compound	symmetry	system	measured	method	remark	result
monoclinic Ti₂TaNb₃N₆	Cm	+1.2% biaxial strain parallel to (100)	-	PBE	-	lattice constant a 13.41 Å; lattice parameter b 3.116 Å; lattice parameter c 6.266 Å; crystal density 8.325 g cm⁻³; mean NN distance 2.150 Å; distance from tantalum to the closest atom in its first coordination shell 2.123 Å
rhombohedral AgNaBr₂	R3̄m	same cell size and shape as AgNaCl₂	-	PBEsol	-	lowest ω_opt(Γ) (< 0 if imaginary) 97.20 cm^-1; average ε∞ 4.458; zero-frequency electronic refractive index (directional average) 2.111; birefringence (ne − no) -0.074
monoclinic Al₄SbPAs₂	Pm	-	-	PBE	doubtful	CBM effective mass 0.16 mₑ
tetragonal RhPtAl₂	P4/mmm	-	-	MS2	-	density of states within about 0.2 eV of the Fermi energy 0.403 states/eV per atom; Fermi-surface average of vF 6.021 10⁵ m/s
cubic Cu₇Ni	Fm3̄m	-	-	PET-OMat-S (machine-learned potential)	-	isotropic shear modulus μ (Hill approximation) 55.53 GPa; Young's modulus (Voigt–Reuss–Hill average) 148.5 GPa; C11 190.2 GPa; C12 133.1 GPa; C44 86.44 GPa; ν_VRH 0.337
rhombohedral Co₂Ni₂Cu	R3̄m	biaxially strained by +3% in the (0001) plane, cell otherwise fixed	-	PBEsol	-	net magnetization 0.91 μB per atom
orthorhombic gallium orthovanadate (GaVO₄)	Cmmm	same cell size and shape as AlVO₄	-	PBE	-	CBM effective mass 0.75 mₑ
In₆Se₅S	-	2D sheet, biaxial in-plane strain ε = -1%	-	r2SCAN	-	CBM effective mass 0.21 mₑ
tetragonal InGaTe₂	I4/mcm	-	-	CHGNet 0.3.0 (machine-learned potential)	without LO-TO splitting	top zone-centre optical mode 157 cm^-1
rhombohedral Zn₃GaAlO₆	R3m	ε_[0001] = +1.5%, uniaxial	-	PBE	-	calculated energy gap 1.42 eV
2H-ScCuO₂	-	-0.8% biaxial strain parallel to (0001)	unstrained ScCuO2 (phase not stated): band gap = 3.5 eV	PBE	-	calculated energy gap 2.36 eV
α-caesium chloride	-	under 0.5 GPa pressure	CsCl (Pm-3m) at ambient pressure: electronic permittivity = 2.6 (square of refractive index); CsCl (cubic, Pm-3m) at ambient pressure: refractive index = 1.6418 (at 589 nm, 298 K)	LDA	-	average ε∞ 3.212; zero-frequency electronic refractive index (directional average) 1.792; birefringence (ne − no) 0.000